DFT results

ZnMgO2 (Pmn21), -1.5% uniaxial deformation along [001] | PBE+D3(BJ) | volume per atom 12.1 Å³ per atom
NaMo3O9 (P6/mmm) | PET-OMAD-S (machine-learned potential) | volume per atom 13.8 Å³ per atom
Co4SmP2 (P42/mnm) | GGA-PBE | volume per atom 12.9 Å³ per atom
molybdenum (P63/mmc) | GGA-PBEsol | near-Fermi-level density of states (DOS, window half-width ≈ 0.2 eV) 1.316 states/eV per atom | avg. Fermi velocity vF 5.152 10⁵ m/s | ΔE vs. FCC 12.95 meV atom⁻¹